First-principles data

formula  symmetry  case  functional  work function [eV]
HfTiSi(010) surface  Pnma  d$_{slab}$ = 7.3 Å  r2SCAN+SOC  3.8
TaNb$_2$CrN$_2$(100) surface  P4/nmm  d$_{slab}$ = 6.1 Å  r2SCAN  3.7